Simulation summary

AgLi$_2$Sn$_2$ [I4$_1$/amd]; r2SCAN; g(E$_F$): 0.22 per eV per atom
Sc6As2PSe3 [C2/m]; r2SCAN; g(E$_F$): 0.39 per eV per atom
CaGe$_2$MgNi$_2$ [P$\bar{3}$m1]; r2SCAN; g(E$_F$): 0.45 per eV per atom
CsCl-type CuY; r2SCAN; g(E$_F$): 0.53 per eV per atom
NbTi$_6$Zn [P4/mmm]; r2SCAN; g(E$_F$): 1.15 per eV per atom
Cu5SnGe [P4/mmm]; r2SCAN; g(E$_F$): 0.28 per eV per atom
Ga$_5$V$_2$ [P4/mbm]; r2SCAN; g(E$_F$): 0.19 per eV per atom
BaLaGe [P4/nmm]; r2SCAN; g(E$_F$): 0.38 per eV per atom
Pt$_4$Si$_{12}$Sr [Im$\bar{3}$]; r2SCAN; g(E$_F$): 0.52 per eV per atom
La$_2$P$_4$Si [P2$_1$/m]; r2SCAN; g(E$_F$): 0.16 per eV per atom
AgCaSnTe$_3$ [P2$_1$/m]; r2SCAN+rVV10; g(E$_F$): 0.44 per eV per atom
Rh2CoScB [P4/mmm]; r2SCAN; g(E$_F$): 0.28 per eV per atom
Ir$_2$Si$_2$Y [I4/mmm]; r2SCAN; g(E$_F$): 0.35 per eV per atom
CuGa$_3$Ta$_2$ [P6$_3$/mmc]; r2SCAN; g(E$_F$): 0.17 per eV per atom
GeS$_3$Se$_3$Y$_8$ [R$\bar{3}$m]; r2SCAN; g(E$_F$): 0.37 per eV per atom
La8Ti [I4/mmm]; r2SCAN; g(E$_F$): 1.26 per eV per atom